First-principles data

- orthorhombic NbTaK2O6 (Imm2): LDA (remark: doubtful: it includes the strain energy of another functional's geometry) energy of mixing from KNbO3 and KTaO3 in the Amm2 structure 3.152 meV/atom